Simulation summary

Task: estimate the r²SCAN molecular dynamics result for one impact of a neutral 25 eV H atom on MgO(100) surface without adsorbates (incident along the normal, on a line that passes 1.09 Å from O at the top and 1.11 Å from Mg at the top, slab at 0 K, depths below the host's highest atom, negative above it) (remark: one trajectory, not a mean).
Answer: kinetic energy of the slab (at 34.1 fs) 1.71 eV and kinetic energy of the slab (at 76 fs) 2.62 eV

Q: What does r²SCAN molecular dynamics give for one impact of a neutral 25 eV Ar atom on bare α-quartz SiO2(0001), closed by siloxane bridges (incident along the normal, on a line that passes 1.66 Å from O at the top and 1.59 Å from O 0.2 Å below the top, slab at 0 K, depths below the host's highest atom, negative above it) (remark: one trajectory, not a mean)?
A: The kinetic energy of the slab (at 35.6 fs) is 6.53 eV, the kinetic energy of the slab (at 44.5 fs) is 4.69 eV, the kinetic energy of the slab (at 91 fs) is 7.46 eV, the kinetic energy of the slab (at 222.3 fs) is 6.53 eV, the kinetic energy of the slab (at 348.3 fs) is 4.66 eV and the kinetic energy of the slab (at 516.3 fs) is 2.22 eV.

Q: What does r²SCAN molecular dynamics give for one impact of a neutral 15 eV Ar atom on F-covered W(110) (14.2 F nm⁻², added to the bare surface) (incident along the normal, aimed at a point 0.1 Å from the middle of the widest gap between the top atoms, on a line that passes 1.92 Å from F 1.6 Å above the top and 1.74 Å from F 1.2 Å above the top, slab at 0 K, depths below the host's highest atom, negative above it) (remark: one trajectory, not a mean)?
A: The kinetic energy of the slab (at 1.3 fs) is 0.00 eV, the kinetic energy of the slab (at 8.9 fs) is 0.00 eV, the kinetic energy of the slab (at 16.6 fs) is 0.02 eV, the kinetic energy of the slab (at 24.4 fs) is 0.42 eV, the kinetic energy of the slab (at 35 fs) is 2.78 eV and the kinetic energy of the slab (at 41.5 fs) is 3.73 eV.

Task: estimate the r²SCAN molecular dynamics result for one impact of a neutral 15 eV Ar atom on single-layer WS₂ nanosheet (incident along the normal, on a line that passes 0.49 Å from S at the top and 1.42 Å from W 1.6 Å below the top, slab at 0 K, depths below the host's highest atom, negative above it) (remark: one trajectory, not a mean).
Answer: kinetic energy of the slab (at 1.3 fs) 0.00 eV, kinetic energy of the slab (at 8.9 fs) 0.00 eV, kinetic energy of the slab (at 16.7 fs) 0.03 eV, kinetic energy of the slab (at 25.1 fs) 0.77 eV, kinetic energy of the slab (at 29.3 fs) 2.22 eV and kinetic energy of the slab (at 42.4 fs) 2.94 eV

Task: estimate the r²SCAN molecular dynamics result for one impact of a neutral 50 eV Ar atom on Si(111), with one H on each top Si atom, after 5.2 exchanges per nm² of H for F (incident along the normal, aimed at a point 0.1 Å from the highest Si atom, on a line that passes 0.10 Å from H 1.5 Å above the top and 0.10 Å from Si at the top, slab at 0 K, depths below the host's highest atom, negative above it) (remark: one trajectory, not a mean).
Answer: kinetic energy of the slab (at 23.8 fs) 18.90 eV, kinetic energy of the slab (at 31.4 fs) 30.53 eV, kinetic energy of the slab (at 107 fs) 4.64 eV, kinetic energy of the slab (at 224 fs) 3.18 eV, kinetic energy of the slab (at 290 fs) 2.52 eV and kinetic energy of the slab (at 345.5 fs) 3.46 eV

Q: What does r²SCAN molecular dynamics give for one impact of a neutral 25 eV Ar atom on pristine Cu(111) (incident along the normal, on a line that passes 0.71 Å from Cu at the top and 1.90 Å from Cu at the top, slab at 0 K, depths below the host's highest atom, negative above it) (remark: one trajectory, not a mean)?
A: The kinetic energy of the slab (at 541.6 fs) is 4.37 eV.

Q: What does r²SCAN molecular dynamics give for one impact of a neutral 25 eV H atom on reconstructed adsorbate-free β-Si₃N₄(0001) (incident along the normal, aimed at a point 0.1 Å from the highest Si atom, on a line that passes 0.10 Å from Si 0.6 Å below the top and 1.66 Å from N at the top, slab at 0 K, depths below the host's highest atom, negative above it) (remark: the pseudopotentials make the closest collision's repulsion too low; one trajectory, not a mean)?
A: The kinetic energy of the slab (at 5.7 fs) is 2.78 eV, the kinetic energy of the slab (at 6.6 fs) is 2.64 eV, the kinetic energy of the slab (at 7.6 fs) is 2.47 eV, the kinetic energy of the slab (at 8.6 fs) is 2.27 eV and the kinetic energy of the slab (at 49.7 fs) is 1.39 eV.

Task: estimate the r²SCAN molecular dynamics result for one impact of a neutral 80 eV Ar atom on graphite(0001) surface (incident along the normal, aimed at a point 0.1 Å from the middle of the widest gap between the top atoms, on a line that passes 1.32 Å from C at the top and 1.36 Å from C at the top, slab at 0 K, depths below the host's highest atom, negative above it) (remark: one trajectory, not a mean).
Answer: kinetic energy of the slab (at 20.2 fs) 17.52 eV, kinetic energy of the slab (at 26.8 fs) 22.65 eV, kinetic energy of the slab (at 149 fs) 22.78 eV, kinetic energy of the slab (at 324 fs) 26.17 eV, kinetic energy of the slab (at 506.3 fs) 34.03 eV and kinetic energy of the slab (at 699.1 fs) 32.53 eV

Q: What does r²SCAN molecular dynamics give for one impact of a neutral 25 eV Ar atom on fluorinated monoclinic HfO2(-111), with 18.3 F per nm², after 2.3 exchanges per nm² of O for 2 F (incident along the normal, on a line that passes 1.32 Å from F 1.0 Å above the top and 0.56 Å from Hf 0.5 Å below the top, slab at 0 K, depths below the host's highest atom, negative above it) (remark: the total energy wasn't well conserved; one trajectory, not a mean)?
A: The kinetic energy of the slab (at 38.1 fs) is 9.04 eV, the kinetic energy of the slab (at 47.1 fs) is 8.40 eV, the kinetic energy of the slab (at 56 fs) is 6.74 eV, the kinetic energy of the slab (at 64.8 fs) is 5.88 eV, the kinetic energy of the slab (at 73.6 fs) is 5.76 eV and the kinetic energy of the slab (at 114.3 fs) is 5.85 eV.

Task: estimate the r²SCAN molecular dynamics result for one impact of a neutral 50 eV Kr atom on Si0.5Ge0.5(100)-(2×1), with one Cl on each dimer atom (incident along the normal, on a line that passes 0.53 Å from Cl 2.0 Å above the top and 1.22 Å from Ge at the top, slab at 0 K, depths below the host's highest atom, negative above it) (remark: one trajectory, not a mean).
Answer: kinetic energy of the slab (at 459.1 fs) 8.41 eV and kinetic energy of the slab (at 543.1 fs) 7.04 eV

Task: estimate the r²SCAN molecular dynamics result for one impact of a neutral 25 eV Ar atom on bare anatase TiO2(101) (incident along the normal, aimed at a point 0.1 Å from the highest Ti atom, on a line that passes 1.58 Å from O at the top and 0.10 Å from Ti 0.9 Å below the top, slab at 0 K, depths below the host's highest atom, negative above it) (remark: one trajectory, not a mean).
Answer: kinetic energy of the slab (at 1.2 fs) 0.00 eV, kinetic energy of the slab (at 7.1 fs) 0.00 eV, kinetic energy of the slab (at 13 fs) 0.00 eV, kinetic energy of the slab (at 18.9 fs) 0.07 eV, kinetic energy of the slab (at 26.3 fs) 1.69 eV and kinetic energy of the slab (at 29 fs) 4.93 eV

Task: estimate the r²SCAN molecular dynamics result for one impact of a neutral 25 eV Ar atom on unpassivated a-Al₂O₃ (incident along the normal, on a line that passes 0.83 Å from O 1.5 Å below the top and 1.21 Å from Al 1.9 Å below the top, slab at 0 K, depths below the host's highest atom, negative above it) (remark: one trajectory, not a mean; a learned potential made the glass).
Answer: kinetic energy of the slab (at 48.3 fs) 12.34 eV, kinetic energy of the slab (at 86.6 fs) 8.26 eV, kinetic energy of the slab (at 136.4 fs) 9.21 eV, kinetic energy of the slab (at 154.8 fs) 8.80 eV, kinetic energy of the slab (at 173.2 fs) 8.15 eV and kinetic energy of the slab (at 206.9 fs) 7.88 eV